DFT results

| crystal | system | theory | remark | film thickness from the topmost atom of the uncoated substrate to the topmost atom of the monolayer, ignoring hydrogen [angstrom] |
|---|---|---|---|---|
| clean RuAl(110) | ordered monolayer of the alkyne C20H38 (R-C≡CH → RCC* + ½ H2, R = octadecyl), coverage 3.19 molecules nm⁻², 2 per surface cell | rev-vdW-DF2 | this kind of calculation missed its lab check; r2SCAN+rVV10's magnetism here may be an artefact | 14.3 |
| bare Ru(0001) | ordered monolayer of the carboxylic acid C12H25NO2 (R-COOH → RCOO* + ½ H2, R = 11-aminoundecyl), 4.54 molecules per nm², 2 per cell | rev-vdW-DF2 | this kind of calculation missed its lab check | 14.6 |
| clean Ag(111) single-crystal surface | ordered monolayer of the phosphonic acid C11H26NO3P (R-PO(OH)2 → RPO3H* + ½ H2, R = 11-aminoundecyl), coverage 3.97 molecules nm⁻², 2 per surface cell | rev-vdW-DF2 | this kind of calculation missed its lab check | 13.7 |
| clean Cu(100) single-crystal surface | ordered monolayer of the thiol C6HF5S (R-SH → RS* + ½ H2, R = pentafluorophenyl), coverage 3.94 molecules nm⁻², 2 per surface cell | rev-vdW-DF2 | this kind of calculation missed its lab check; without the metal adatoms that real thiolates bind | 7.4 |
| bare RuO2(110) | ordered monolayer of C6H6O (R-OH → RO* + H*, R = phenyl, H* on a surface anion), 5.1 molecules per nm², 2 per cell | rev-vdW-DF2 | this kind of calculation missed its lab check; r2SCAN+rVV10's magnetism here may be an artefact; without spin, though the layer may be magnetic | 4.7 |
| clean NiAl(110) | ordered monolayer of the sulfonic acid C6H6O3S (R-SO3H → RSO3* + ½ H2, R = phenyl), coverage 4.33 molecules nm⁻², 2 per surface cell | rev-vdW-DF2 | this kind of calculation missed its lab check | 6.9 |
| adsorbate-free rutile-type SnO$_{2}$(110) | ordered monolayer of the alcohol C18H38O (R-OH → RO* + H*, R = octadecyl, H* on a surface anion), coverage 4.66 molecules nm⁻², 2 per surface cell | rev-vdW-DF2 | this kind of calculation missed its lab check; sensitive to the slab's thickness; protons moved, so the layer isn't quite the equation's product | 19.1 |
| bare rutile GeO2(110) | ordered monolayer of the alcohol C18H38O (R-OH → RO* + H*, R = octadecyl, H* on a surface anion), 2.8 molecules per nm², 1 per cell | rev-vdW-DF2 | this kind of calculation missed its lab check; sensitive to the slab's thickness | 12.7 |